Computed values

Q: What does r2SCAN+rVV10 give for GaNb4Te4Se4 (space group #216)?
A: The Nb quadrupolar coupling magnitude is 36.6 MHz, the highest Nb NQR frequency is 5.96 MHz, the zz component of the Te electric-field-gradient tensor in its principal axis system is 25.1 ×10²¹ V/m², the EFG asymmetry parameter η at the Te site is 0.03, the zz component of the Se electric-field-gradient tensor in its principal axis system is -3.30 ×10²¹ V/m² and the EFG asymmetry parameter η at the Se site is 0.13.

Q: What does r²SCAN give for Ba2Au7Ge (space group #115)?
A: The Ge quadrupolar coupling magnitude is 21.1 MHz and the highest Ge NQR frequency is 3.51 MHz.

Task: estimate the r2SCAN+rVV10 result for RbKPaBr6 (space group #163).
Answer: K quadrupolar coupling magnitude 0.967 MHz, highest K NQR frequency 0.484 MHz, zz component of the Br electric-field-gradient tensor in its principal axis system 7.90 ×10²¹ V/m², EFG asymmetry parameter η at the Br site 0.39, Br quadrupolar coupling magnitude 59.0 MHz and highest Br NQR frequency 30.2 MHz

Q: What does r2SCAN+rVV10 give for Cs2KPb2Cl7 (space group I4/mmm)?
A: The K quadrupolar coupling magnitude is 0.377 MHz, the highest K NQR frequency is 0.188 MHz, the zz component of the Pb electric-field-gradient tensor in its principal axis system is -4.53 ×10²¹ V/m² and the EFG asymmetry parameter η at the Pb site is 0.00.

Q: What does r²SCAN give for SrAuScSe3 (space group #62)?
A: The Sc quadrupolar coupling magnitude is 7.47 MHz and the highest Sc NQR frequency is 1.54 MHz.

Q: What does r²SCAN give for Ca8Cu2In (space group #12)?
A: The In quadrupolar coupling magnitude is 6.79 MHz and the highest In NQR frequency is 1.07 MHz.

Task: estimate the r²SCAN result for NbNiP (space group #62).
Answer: Ni quadrupolar coupling magnitude 6.52 MHz, highest Ni NQR frequency 3.30 MHz, zz component of the P electric-field-gradient tensor in its principal axis system 2.89 ×10²¹ V/m² and EFG asymmetry parameter η at the P site 0.12

Q: What does r²SCAN give for DyRuB2 (space group #62)?
A: The B quadrupolar coupling magnitude is 0.279 MHz and the highest B NQR frequency is 0.156 MHz.

Task: estimate the r²SCAN result for K4RuO4 (space group #87).
Answer: Ru quadrupolar coupling magnitude 7.96 MHz, highest Ru NQR frequency 2.39 MHz, zz component of the O electric-field-gradient tensor in its principal axis system -2.19 ×10²¹ V/m², EFG asymmetry parameter η at the O site 0.75, O quadrupolar coupling magnitude 1.35 MHz and highest O NQR frequency 0.373 MHz

Q: What does r²SCAN give for Zn2Ga7Al2 (space group C2/m)?
A: The Al quadrupolar coupling magnitude is 4.24 MHz and the highest Al NQR frequency is 1.18 MHz.

Q: What does r²SCAN give for Sc2TiZnC (space group #123)?
A: The Ti quadrupolar coupling magnitude is 93.8 MHz, the highest Ti NQR frequency is 20.1 MHz, the zz component of the Zn electric-field-gradient tensor in its principal axis system is 0.75 ×10²¹ V/m², the EFG asymmetry parameter η at the Zn site is 0.00, the Zn quadrupolar coupling magnitude is 2.21 MHz and the highest Zn NQR frequency is 0.662 MHz.

Task: estimate the r2SCAN+rVV10 result for CsHgAsS3 (space group #14).
Answer: As quadrupolar coupling magnitude 147 MHz and highest As NQR frequency 74.9 MHz

Q: What does r²SCAN give for Sc2Rh5InSi2 (space group P4/mbm)?
A: The In quadrupolar coupling magnitude is 40.9 MHz, the highest In NQR frequency is 6.81 MHz, the zz component of the Si electric-field-gradient tensor in its principal axis system is -2.11 ×10²¹ V/m² and the EFG asymmetry parameter η at the Si site is 0.39.

Q: What does r²SCAN give for Li4Mn3HfS8 (space group #166)?
A: The Hf quadrupolar coupling magnitude is 696 MHz and the highest Hf NQR frequency is 149 MHz.

Q: What does r²SCAN give for ScNiAl3 (space group Pnma)?
A: The Ni quadrupolar coupling magnitude is 8.81 MHz and the highest Ni NQR frequency is 4.44 MHz.

Q: What does r2SCAN+rVV10 give for Ti3NbSe8 (space group R-3m)?
A: The Nb quadrupolar coupling magnitude is 43.3 MHz and the highest Nb NQR frequency is 7.22 MHz.

Task: estimate the r²SCAN result for CaLaRh2Ga4 (space group #38).
Answer: La quadrupolar coupling magnitude 30.3 MHz and highest La NQR frequency 6.38 MHz

Q: What does r²SCAN give for Sc2HfTi3N6 (space group C2/m)?
A: The Hf quadrupolar coupling magnitude is 70.0 MHz and the highest Hf NQR frequency is 14.6 MHz.

Task: estimate the r²SCAN result for KLaO2 (space group #166).
Answer: La quadrupolar coupling magnitude 91.7 MHz, highest La NQR frequency 19.6 MHz, zz component of the O electric-field-gradient tensor in its principal axis system 1.10 ×10²¹ V/m², EFG asymmetry parameter η at the O site 0.00, O quadrupolar coupling magnitude 0.678 MHz and highest O NQR frequency 0.204 MHz

Task: estimate the r²SCAN result for Hf5Ga3S (space group #193).
Answer: S quadrupolar coupling magnitude 5.36 MHz and highest S NQR frequency 2.68 MHz

Task: estimate the r²SCAN result for CaMg6Zn6 (space group #191).
Answer: Zn quadrupolar coupling magnitude 2.36 MHz and highest Zn NQR frequency 0.682 MHz

Q: What does r²SCAN give for CuAl (space group #62)?
A: The Al quadrupolar coupling magnitude is 5.10 MHz and the highest Al NQR frequency is 1.51 MHz.

Task: estimate the r²SCAN result for Gd3MnAlS7 (space group P63).
Answer: Mn quadrupolar coupling magnitude 1.74 MHz, highest Mn NQR frequency 0.522 MHz, zz component of the Al electric-field-gradient tensor in its principal axis system -0.25 ×10²¹ V/m², EFG asymmetry parameter η at the Al site 0.01, Al quadrupolar coupling magnitude 0.897 MHz and highest Al NQR frequency 0.269 MHz

Q: What does r2SCAN+rVV10 give for Ba2BiAs2 (space group Cmmm)?
A: The Bi quadrupolar coupling magnitude is 1417 MHz, the highest Bi NQR frequency is 235 MHz, the zz component of the As electric-field-gradient tensor in its principal axis system is 24.2 ×10²¹ V/m², the EFG asymmetry parameter η at the As site is 0.91, the As quadrupolar coupling magnitude is 182 MHz and the highest As NQR frequency is 102 MHz.